First-principles data

DD-RSH-CAM predicts that a titanium-for-aluminum substitution (Ti$_\text{Al}$) in YAl$_3$N$_4$ (Cm) (ordered compound, not a random alloy, Wyckoff site 2a, 4 × N at d$_{avg}$ = 1.95 Å) has a nearest-neighbor Ti-N distance (charge state +1) of 1.85 Å, a distance of the Ti atom from the lattice site, charge +1 of 0.08 Å, a nearest-neighbor Ti-N distance (charge state 0) of 1.97 Å and a distance of the Ti atom from the lattice site, charge 0 of 0.09 Å. HSE06 predicts that a titanium-for-indium substitution (Ti$_\text{In}$) in ordered In$_{0.125}$Al$_{0.875}$N (Cm) (chemically ordered alloy) has a nearest-neighbor Ti-N distance (charge state +1) of 1.90 Å, a distance of the Ti atom from the lattice site, charge +1 of 0.03 Å, a nearest-neighbor Ti-N distance (charge state 0) of 1.97 Å and a distance of the Ti atom from the lattice site, charge 0 of 0.06 Å.